{"compound": "ferroelectric Pca2_1 Hf0.5Zr0.5O2(111) film sandwiched between Ru(0001) electrodes under short-circuit conditions", "system": "6 cation planes thick, ordered alloy, hcp Ru strained to fit the film, abrupt single-domain model, polarization counted from cubic fluorite, with W in place of the metal of the electrode's first plane at its top interface, at the top electrode", "method": "PBEsol on r2SCAN+rVV10 geometries", "remark": "the same calculation in r2SCAN+rVV10 missed its lab check; includes any change in the interface's bonding", "Φ_n(P away from electrode) − Φ_n(P toward electrode) [eV]": 0.26}
{"compound": "shorted metal-ferroelectric-metal structure of Pca2_1 Hf0.5Zr0.5O2(001) with Ti-terminated TiN(111) as top and bottom electrodes", "system": "8 cation planes thick, ordered alloy, rock-salt TiN strained to fit the film, abrupt single-domain model, polarization counted from cubic fluorite, with 1/2 O added for each outermost cation at its top interface, at the top electrode", "method": "PBEsol with a finer k-mesh on r2SCAN+rVV10 geometries", "remark": "the same calculation in r2SCAN+rVV10 missed its lab check; electrons in the film probably pin an interface's barrier; includes any change in the interface's bonding", "Φ_n(P away from electrode) − Φ_n(P toward electrode) [eV]": 0.22}
{"compound": "ferroelectric Pca2_1 Hf0.5Zr0.5O2(001) film sandwiched between Mo(110) electrodes under short-circuit conditions", "system": "8 cation planes thick, ordered alloy, bcc Mo strained to fit the film, abrupt single-domain model, polarization counted from cubic fluorite, with 1/6 O removed for each outermost cation at its top interface, at the top electrode", "method": "r2SCAN+rVV10", "remark": "this method missed its lab check; includes any change in the interface's bonding", "Φ_n(P away from electrode) − Φ_n(P toward electrode) [eV]": 0.01, "effective screening length of the electrodes [Å]": 0.001}
{"compound": "ferroelectric Pca2_1 HfO2(001) film sandwiched between Mo(110) electrodes under short-circuit conditions", "system": "8 cation planes thick, bcc Mo strained to fit the film, abrupt single-domain model, polarization counted from cubic fluorite, with 1/2 O added for each outermost cation at its top interface, at the bottom electrode", "method": "RPBE on r2SCAN+rVV10 geometries", "remark": "the same calculation in r2SCAN+rVV10 missed its lab check; includes any change in the interface's bonding", "Φ_n(P away from electrode) − Φ_n(P toward electrode) [eV]": -0.53}